compound & space group & functional & result \\
\hline
rhombohedral Ho3 Li4 S8 Tm1 & R-3m, no. 166 & DFT-r2SCAN & in-plane (ab) hole effective mass 2.1 m_0; c-axis hole mass mh,c 0.45 m_0 \\
PbSO4 & Pnma & DFT-r2SCAN & c-axis hole mass mh,c 1.7 m_0; hole effective mass along the a axis 2.2 m_0; b-axis hole mass mh,b 4.0 m_0 \\
tetragonal CmTeCl & P4/nmm, no. 129 & r2SCAN+rVV10 & in-plane (ab) hole effective mass 0.25 m_0; c-axis hole mass mh,c 3.9 m_0 \\
rhombohedral F6 Fe1 Pd1 & R-3, no. 148 & r2SCAN+U & in-plane (ab) hole effective mass 1.7 m_0; c-axis hole mass mh,c 2.4 m_0 \\
C4H24B2MgN4 & P21212 & r2SCAN+rVV10 & b-axis hole mass mh,b 1.8 m_0; hole effective mass along the a axis 4.3 m_0; c-axis hole mass mh,c 9.5 m_0 \\
In6Sn8S19 & P1 & DFT-r2SCAN & mh* (5° from a) 0.71 m_0; m*h (7° off [01−1]) 1.4 m_0; m*h (6° off [1−1−1]) 4.6 m_0 \\
rhombohedral Cd1 Pb1 S2 & R-3m, no. 166 & DFT-r2SCAN & in-plane (ab) hole effective mass 1.0 m_0; c-axis hole mass mh,c 0.30 m_0 \\
tetragonal Ag2 Mg1 Si1 Te4 & I-42m, no. 121 & r2SCAN+rVV10 & in-plane (ab) hole effective mass 0.62 m_0; c-axis hole mass mh,c 0.58 m_0 \\
rhombohedral Fe1 Li1 Nd2 O6 & R-3, no. 148 & r2SCAN+U & in-plane (ab) hole effective mass 4.0 m_0; c-axis hole mass mh,c 0.89 m_0 \\
trigonal F6 Li1 Mo1 Sr1 & P312, no. 149 & r2SCAN+U & in-plane (ab) hole effective mass 37 m_0; c-axis hole mass mh,c 40 m_0 \\
K2Ni3S4 & Fmmm & DFT-r2SCAN & b-axis hole mass mh,b 1.6 m_0; hole effective mass along the a axis 1.6 m_0 \\
monoclinic Cs2 Ni1 Se4 V1 & C2/c, no. 15 & r2SCAN+rVV10 & b-axis hole mass mh,b 1.9 m_0; hole effective mass along the a axis 44 m_0 \\
Cs2RbTlI4 & P2/m & r2SCAN+rVV10 & hole effective mass along the a axis 2.4 m_0; b-axis hole mass mh,b 2.8 m_0; hole effective mass mh* normal to the (001) plane 4.5 m_0 \\
monoclinic Na2 Ni1 O6 Pd2 & C2/m, no. 12 & r2SCAN+U & mh* (9° from a) 5.9 m_0; mh at 9° to the (001) plane normal 20 m_0; b-axis hole mass mh,b 23 m_0 \\
monoclinic La1 S6 Y3 & P21/m, no. 11 & DFT-r2SCAN & hole effective mass at 31° from the c axis 0.35 m_0; b-axis hole mass mh,b 1.2 m_0; hole mass 31° off the bc-plane normal 1.7 m_0 \\
rhombohedral F6 K1 Li2 Tl1 & R3, no. 146 & DFT-r2SCAN & in-plane (ab) hole effective mass 14 m_0; c-axis hole mass mh,c 16 m_0 \\
monoclinic Br8 Fe2 Rh1 & Cm, no. 8 & r2SCAN+U+rVV10 & c-axis hole mass mh,c 8.4 m_0 \\
monoclinic B5 Ba1 K1 O9 & P21/c, no. 14 & DFT-r2SCAN & b-axis hole mass mh,b 4.0 m_0; c-axis hole mass mh,c 5.9 m_0 \\
rhombohedral Ba1 K4 O18 V6 & R3c, no. 161 & DFT-r2SCAN & in-plane (ab) hole effective mass 12 m_0; c-axis hole mass mh,c 17 m_0 \\
TlVO(SO4)2 & P212121 & DFT-r2SCAN & hole effective mass along the a axis 2.3 m_0; b-axis hole mass mh,b 5.3 m_0; c-axis hole mass mh,c 14 m_0 \\
BaZr(BO3)2 & R-3c & DFT-r2SCAN & in-plane (ab) hole effective mass 2.6 m_0; c-axis hole mass mh,c 5.9 m_0 \\
triclinic Al2 Li3 Ni1 O6 & P-1, no. 2 & r2SCAN+U & hole mass 9° off the bc-plane normal 1.1 m_0; hole effective mass at 15° from the c axis 4.3 m_0; effective mass of holes at 19° to the ac-plane normal 11 m_0 \\
C12H12N2Te2 & P-1 & r2SCAN+rVV10 & effective mass of holes in the [101] direction 0.66 m_0; m*h (9° off [10−1]) 2.0 m_0; effective mass of holes at 3° to the ac-plane normal 10 m_0 \\
monoclinic Ba6 O15 Pd5 & C2, no. 5 & DFT-r2SCAN & m*h (6° off [10−1]) 46 m_0 \\